Simulation summary

A kink in the B step (close-packed, with a triangular microfacet) on the (111) surface of Pt (Fm-3m) (unreconstructed, from the vicinal (17 19 9) surface with kinks 12.5 Å apart and terraces 8.0 Å wide) was studied in DFT-PBEsol (remark: the same calculation in r2SCAN+rVV10 missed its lab check; not converged with the slab's thickness or the k-mesh), where its kink creation energy equals 262 meV, its average distance between independent, thermally generated kinks as estimated at 25 °C equals 3700 nm, its average distance between independent, thermally generated kinks as estimated at 200 °C equals 85 nm and its average distance between independent, thermally generated kinks as estimated at 400 °C equals 13 nm.
The reaction Mo(PhEt)2 → C16H19Mo* + H* (by C-H scission; Mo(PhEt)2 = bis(ethylbenzene)molybdenum) at a full inhibitor layer of acetic acid (bound by AcOH → C2H3O* + O* + ½ H2; 3.9 per nm²) on clean (110) facet of Mo (surface cell area 1.54 nm², p = 10 Pa) was studied in transition-state theory on r²SCAN+rVV10 (remark: not checked against measurements; with estimated vibrations), where its Arrhenius activation energy of the surface reaction starting from the adsorbed state at 250 °C equals 2.46 eV, its lg(A/s⁻¹) for the forward reaction of the adsorbed reactant, T = 250 °C equals 12.5, its log10[k(250 °C)/s⁻¹] for the adsorbed precursor state reacting equals -11.2, its log10 of the reverse rate constant in s⁻¹ at 250 °C equals 4.5 and its log10 γ (γ = reaction probability per collision) at 250 °C equals -18.5.